tetragonal AlCuZr₄ in P4/mmm by AM05 (remark: doubtful: it includes the strain energy of another functional's geometry) → formation energy -0.2 eV/atom
orthorhombic InMn₂WB₄ in Pmmm by r2SCAN meta-GGA (remark: doubtful) → formation energy -0.2 eV/atom
In2WO6 in I-42m by GGA-PBEsol → formation energy -1.8 eV/atom
monoclinic C₇Br₅N in Pc by r²SCAN+D3(BJ) → formation energy 0.2 eV/atom
hexagonal NbTaGe in P6̄2m by MS-B86bl (remark: doubtful: it includes the strain energy of another functional's geometry) → formation energy -0.3 eV/atom
WCo7 in Fm-3m by GGA-PBEsol → formation energy 0.0 eV/atom
orthorhombic BiSbSTe₂ in Imm2 by AM05 (remark: doubtful: it includes the strain energy of another functional's geometry) → formation energy 0.0 eV/atom
monoclinic Nb₃TaAs₄ in Cm by MACE-MPA-0 (machine-learned potential) → formation energy -0.6 eV/atom
tetragonal Pt₂Ti in I4₁/amd by r2SCAN meta-GGA (remark: doubtful: it includes the strain energy of another functional's geometry) → formation energy -0.9 eV/atom
orthorhombic Zr₃GeAs in Cmcm by GGA-PBEsol → formation energy -0.8 eV/atom
Mn2Ni4SiGe in P4/mmm by optB88-vdW (remark: doubtful: it includes the strain energy of another functional's geometry) → formation energy -0.2 eV/atom
orthorhombic ZnCu₂GeTe₄ in Ama2 by HSE06 hybrid DFT (remark: doubtful: it includes the strain energy of another functional's geometry) → formation energy -0.3 eV/atom
tetragonal Al₂BaS₄ in I422 by RPA@r²SCAN → formation energy -1.9 eV/atom
monoclinic Pt₃CoFe₂ in P2/m by PET-OMat-S (machine-learned potential) → formation energy -0.2 eV/atom
trigonal FeBaSbO₆ in P312, FM by WC (remark: doubtful: it includes the strain energy of another functional's geometry) → formation energy -1.7 eV/atom
L12 Ni₃Ge by r2SCAN meta-GGA → formation energy -0.2 eV/atom; vs measured: formation enthalpy = -117 kJ/mol, or -0.303 eV/atom